DFT results

Cr3Te4 [#148]; rSCAN; N(E) within ~0.4 eV of E_F: 0.565 states/eV per atom
CH7Ga3O [#2]; r²SCAN+D3(BJ) (remark: without LO-TO splitting); highest optical phonon frequency at Γ: 2184 cm-1
ordered Sc0.6In0.2Al0.2N [#160]; revTPSS; CBM effective mass: 0.45 m₀
Sc6O [P-31m]; M06-SX; N(E) within ~0.2 eV of E_F: 0.768 states/eV per atom
Zr8V [#139], (001)-plane biaxial strain: -3%; DFT-PBEsol; N(E) within ~0.2 eV of E_F: 1.660 states/eV per atom; mean in-plane stress σ_∥ (positive = tensile): -0.239 GPa
Ru3WGe4 [R3]; PET-OMat-S (machine-learned potential); Voigt–Reuss–Hill shear modulus: 69.41 GPa; Hill-averaged Young's modulus: 184.1 GPa; C11: 284.0 GPa; C12: 122.6 GPa; C13: 114.8 GPa; C33: 315.0 GPa
Pd2S3 [#166], at 4.5 GPa; PBEsol+DMFT; largest long-lived d-shell local moment in the paramagnetic state: 0.029 μB; max. instantaneous d moment: 1.001 μB; quasi-particle mass in units of the bare band mass: 1.031
Al3NiS6 [R-3]; DFT-r2SCAN; total magnetic moment per atom: 0.1 Bohr magnetons per atom
Nb2NiAl3 [P63/mmc]; DFT-HSE06 (remark: doubtful: it includes the strain energy of another functional's geometry); E_f: -0.6 eV/atom
Pu3Al [#99], (001)-plane biaxial strain: +2.4%; PET-OMat-S (machine-learned potential); strain energy E_s: 5.812 meV atom⁻¹; mean in-plane stress σ_∥ (positive = tensile): 1.834 GPa
PtCu3Al6 [#156]; r²SCAN-L; volume: 15 Å³/atom
cubic PuAl3, (001)-plane biaxial strain: +4.5%, cell clamped out of plane; mBEEF; total magnetic moment per atom: 0.0 Bohr magnetons per atom
ordered BCl1.5I1.5 [#174], at 0.5 GPa; HSE06+D3; calculated band gap: 3.6 eV
Fe2Co5Ni [#139]; DFT-PBEsol; E_f: 0.0 eV/atom
TiV3O8 [#6], sheared by +1.2% between the [100] and [010] axes; DFT-PBEsol; N(E) within ~0.4 eV of E_F: 0.360 states/eV per atom; spin polarisation near the Fermi level: 73.35 %; largest local spin magnetic moment μ_spin: 1.066 μB; strain energy E_s: 0.171 meV atom⁻¹; shear stress: 0.285 GPa
TaZnAl2 [#119]; HSE12s; calculated band gap: 0.0 eV
Ga5N3As2 [#5]; DFT-r2SCAN; CBM effective mass: 0.09 m₀
ordered Sn0.5Si0.5N [#187]; rev-vdW-DF2 (remark: without LO-TO splitting); highest optical phonon frequency at Γ: 766 cm-1
EuAuBi [#194]; OFR2 (remark: doubtful: it includes the strain energy of another functional's geometry); E_f: -0.7 eV/atom
Pb3HgSTe3 [#160]; MACE-MPA-0 (machine-learned potential) (remark: without LO-TO splitting); highest optical phonon frequency at Γ: 194 cm-1
C5H5FBrN [P21/m]; DFT (LDA); calculated band gap: 2.4 eV
C13H6Cl2N3O2 [#14], (001)-plane biaxial strain: -4.5%; rVV10; calculated minimum vertical band gap: 0.778 eV
BaCo2H6 [P6/mmm]; WC; total magnetic moment per atom: 0.3 Bohr magnetons per atom
MgTaCu4 [#216], (001)-plane biaxial strain: +1.5%; optB88-vdW; N(E) within ~0.2 eV of E_F: 0.733 states/eV per atom